{"compound": "the reaction HCl* + O* → OH* + Cl* on Ni-terminated δ-Ni2Si(100) (axes b < a < c)", "method": "RPBE//rev-vdW-DF2", "remark": "not checked against measurements", "reaction energy E_rxn, non-interacting separate adsorbates [eV]": -1.07}
{"compound": "SiH2I2* dissociation to SiH2I* + I* on Si-terminated IrSi(011) (cell axes ordered b < a < c)", "method": "r2SCAN+rVV10//rev-vdW-DF2", "remark": "not checked against measurements", "reaction energy E_rxn, non-interacting separate adsorbates [eV]": -2.22}
{"compound": "surface reaction CCCHCHCC_ads → CHCHCC_ads + C2_ads over Mo(321)", "method": "RPBE//rev-vdW-DF2", "remark": "not checked against measurements", "reaction energy E_rxn, non-interacting separate adsorbates [eV]": -0.28}
{"compound": "Ti(CH3CH(CH2)CH3)Cl3* → TiCl3* + CH3CH(CH2)CH3* on the Al-terminated Al3Ti(110) surface", "method": "r2SCAN+rVV10//rev-vdW-DF2", "remark": "this method puts whole depositions too far uphill; may include the slab's own magnetism", "reaction energy E_rxn, non-interacting separate adsorbates [eV]": 0.23}
{"compound": "CH3NCCH2* + O* → CH3NCCH* + OH* on Ru(10-11)", "method": "RPBE//rev-vdW-DF2", "remark": "not checked against measurements", "reaction energy E_rxn, non-interacting separate adsorbates [eV]": 0.40}
{"compound": "MoO2Br2(a) + H(a) → MoO2Br(a) + HBr(a) on tetragonal MoSi2(112) (Si-terminated)", "method": "optB88-vdW//rev-vdW-DF2", "remark": "this method puts whole depositions too far uphill; the surface itself rearranges", "reaction energy E_rxn, non-interacting separate adsorbates [eV]": 0.82}
{"compound": "dissociation of adsorbed CpH into adsorbed Cp and H on W(110)", "method": "RPBE//rev-vdW-DF2", "remark": "not checked against measurements", "reaction energy E_rxn, non-interacting separate adsorbates [eV]": -0.56}
{"compound": "amorphous Si3N4, surface groups: 4.3 NH2/nm² + 4.3 NH/nm²", "system": "reaction N-H* + GeH4 → N-GeH3* + H2, lateral cell area: 1.16 nm²", "method": "r2SCAN+rVV10", "remark": "not checked against measurements; its edge-sharing tetrahedra may be unusually reactive; one patch of a glass that a learned potential made; the slab has a lower form", "E(adsorbed products) − E(separated reactants) [eV]": -0.09, "reaction energy to the fully separated products, referenced to the separated reactants [eV]": 0.02, "energy required to desorb the gaseous product [eV]": 0.10}
{"compound": "Si(100)-2×1 fully covered by H–Si–Si–OH dimers with the same orientation along the row", "system": "reaction Si-H* + SiMe3(NMe2) → Si-SiMe3* + HNMe2 (SiMe3(NMe2) = (dimethylamino)trimethylsilane), lateral cell area: 1.18 nm²", "method": "rev-vdW-DF2//r2SCAN+rVV10", "remark": "not checked against measurements", "E(adsorbed products) − E(separated reactants) [eV]": -0.24, "reaction energy to the fully separated products, referenced to the separated reactants [eV]": 0.04, "energy required to desorb the gaseous product [eV]": 0.29}
{"compound": "reaction Co(acac)* + O* → Co* + CH3C(O)2CHC(CH3)O* on Co(0001)", "system": "acac: acetylacetonate", "method": "rev-vdW-DF2", "remark": "this method puts whole depositions too far uphill", "reaction energy E_rxn, non-interacting separate adsorbates [eV]": 0.94}
{"compound": "TiN(111) surface with a full O monolayer at bulk-continuation N sites, one in three O present as O-H", "system": "reaction OH* + H2 → H* + H2O, lateral cell area: 0.93 nm²", "method": "optB88-vdW//r2SCAN+rVV10", "remark": "not checked against measurements", "E(adsorbed products) − E(separated reactants) [eV]": 1.00, "reaction energy to the fully separated products, referenced to the separated reactants [eV]": 1.62, "energy required to desorb the gaseous product [eV]": 0.62}
{"compound": "amorphous SiO2 dried to 1.4 free OH per nm², with strained Si atoms exposed", "system": "reaction SiH4 → SiH3* + H* (opening one of the surface's Si-O bonds), lateral cell area: 1.45 nm²", "method": "ωB97M-V//r2SCAN+rVV10", "remark": "not checked against measurements; one patch of a glass that a learned potential made; the slab has a lower form", "E(adsorbed products) − E(separated reactants) [eV]": -1.52}
{"compound": "the reaction Ir(Me-amd)(CO)2* + O* → Ir(Me-amd)(CO)* + CO2* on Ir(111)", "system": "Me-amd: N,N'-dimethylacetamidinate", "method": "RPBE//rev-vdW-DF2", "remark": "this method puts whole depositions too far uphill", "reaction energy E_rxn, non-interacting separate adsorbates [eV]": 0.47}
{"compound": "bare cubic TaN(100), distorted", "system": "reaction HfI4 → HfI3* + I*, lateral cell area: 1.54 nm²", "method": "optB88-vdW//r2SCAN+rVV10", "remark": "not checked against measurements; a structure isn't fully relaxed; its electronic state is in doubt; the ideal slab's distortion is peculiar to this cell; the product is barely a minimum", "E(adsorbed products) − E(separated reactants) [eV]": -3.43}
{"compound": "CH3CCH3_ad → CH3CCH2_ad + H_ad on TiSi2(021) (C49 phase, Si termination, axes b > c > a)", "method": "rev-vdW-DF2", "remark": "not checked against measurements", "reaction energy E_rxn, non-interacting separate adsorbates [eV]": -0.29}
{"compound": "amorphous HfO2 surface bearing 6.7 OH groups per nm²", "system": "reaction [C2H5S]* + HfCp(NMe2)3 → NMe2* + [C2H5S]Hf(C5H5)(NMe2)2 (HfCp(NMe2)3 = (cyclopentadienyl)tris(dimethylamido)hafnium) at a full inhibitor layer of ethanethiol (bound by EtSH + OH* → C2H5S* + H2O; 3.3 per nm²), less one molecule per cell,, lateral cell area: 1.19 nm²", "method": "optB88-vdW//r2SCAN+rVV10", "remark": "not checked against measurements; one patch of a glass that a learned potential made; the separated products may be too high", "reaction energy to the fully separated products, referenced to the separated reactants [eV]": 0.26}
{"compound": "ring opening of adsorbed cyclo[CCCHCHCCHCHCH] to CCHCHCHCCHCHC* on Rh(111)", "method": "rev-vdW-DF2", "remark": "not checked against measurements", "reaction energy E_rxn, non-interacting separate adsorbates [eV]": -0.56}
{"compound": "the reaction CNH2* → CNH* + H* on Al-terminated γ-TiAl(110)", "method": "optB88-vdW//rev-vdW-DF2", "remark": "not checked against measurements", "reaction energy E_rxn, non-interacting separate adsorbates [eV]": -0.38}
{"compound": "Al(CH3CH(CH2)CH3)2Cl → Al(CH3CH(CH2)CH3)Cl + CH3CH(CH2)CH3 (all species adsorbed, Al3Sc(111), Al/Sc termination)", "method": "rev-vdW-DF2", "remark": "this method puts whole depositions too far uphill", "reaction energy E_rxn, non-interacting separate adsorbates [eV]": -0.04}
{"compound": "Al(C5H5)(N(CH3)2)2* decomposition to Al(N(CH3)2)2* and C5H5* on the Al/Ni-terminated NiAl(110) slab", "method": "r2SCAN+rVV10//rev-vdW-DF2", "remark": "this method puts whole depositions too far uphill", "reaction energy E_rxn, non-interacting separate adsorbates [eV]": -0.25}
{"compound": "elementary step CH3C(N)CHO* + * → CH3C(CH)N* + O* on Cu(111)", "method": "RPBE//rev-vdW-DF2", "remark": "not checked against measurements", "reaction energy E_rxn, non-interacting separate adsorbates [eV]": 1.31}
{"compound": "bare WC(0001), ending in W", "system": "reaction Hf(NMe2)4 → C8H23HfN4* + H* (by C-H scission; Hf(NMe2)4 = tetrakis(dimethylamido)hafnium), lateral cell area: 0.88 nm²", "method": "RPBE//r2SCAN+rVV10", "remark": "not checked against measurements", "E(adsorbed products) − E(separated reactants) [eV]": -1.42}
{"compound": "H-covered diamond(111)", "system": "reaction H* + H* → H2(g) (recombinative desorption) at two neighbouring top atoms (C-H and C-H), periodic cell with a 0.88 nm² cross section", "method": "HSE06-D3(BJ)//r2SCAN+rVV10", "remark": "not checked against measurements; a structure isn't fully relaxed", "reaction energy (to the adsorbed products, before desorption) [eV]": 4.31, "volatile by-product desorption energy [eV]": 0.08}
{"compound": "HCO* dissociation to CO* + H* over the Ru/Si-terminated CsCl-type RuSi(110) slab", "method": "r2SCAN+rVV10//rev-vdW-DF2", "remark": "not checked against measurements", "reaction energy E_rxn, non-interacting separate adsorbates [eV]": -1.02}